Simulation summary

| formula | symmetry | system | method | remark | highest Γ-point phonon frequency [1/cm] |
|---|---|---|---|---|---|
| Pd4ZnCuAl2 | Cmmm | - | GGA-PBEsol | without LO-TO splitting | 297 |
| AgCd2InO4 | I-42m, No. 121 | on the lattice of AgZn2InO4 | GGA-PBEsol | without LO-TO splitting | 663 |
| BaY | Cmmm, No. 65 | - | r²SCAN | without LO-TO splitting | 96 |
| Al5P2AsSb2 | R3m | - | MACE-MPA-0 (machine-learned potential) | without LO-TO splitting | 419 |
| Sr2MnO2Cl2 | I4/mmm | - | GGA-PBEsol | without LO-TO splitting | 510 |
| cubic Ca3PCl3 | - | - | PET-OMAD-S (machine-learned potential) | without LO-TO splitting | 274 |
| BaCu2O2 | I41/amd | +3% shear strain between [100] and [001] | PET-OMat-S (machine-learned potential) | without LO-TO splitting | 597 |
| Sr2AuSb | Fm-3m, No. 225 | - | r²SCAN | without LO-TO splitting | 119 |
| Hf2TaW2N5 | P3m1, No. 156 | - | GGA-PBEsol | without LO-TO splitting | 606 |
| BiOF (bismuth oxyfluoride) | R-3m, No. 166 | on the lattice of ErOF | GGA-PBEsol | without LO-TO splitting | 530 |
| BaCo2F6 | P-31m, No. 162 | +2.4% uniaxial strain along [11-20], other dimensions held | HSE | without LO-TO splitting | 428 |
| Mn3Ag3O4 | R-3m, No. 166 | - | PET-OMat-S (machine-learned potential) | not the ground state; without LO-TO splitting | 591 |
| TiPdPtGa | F-43m, No. 216 | on the lattice of TiPdNiGa | GGA-PBEsol | without LO-TO splitting | 248 |
| Ga3Al2P2Sb3 | R3m | +2.25% shear strain between [11-20] and [1-100] | r²SCAN | without LO-TO splitting | 424 |
| YMgRh2Ge2 | P-3m1, No. 164 | - | GGA-PBEsol | without LO-TO splitting | 336 |
| Sc3Se2S | Immm | -1% uniaxial strain along [001] | GGA-PBEsol | without LO-TO splitting | 373 |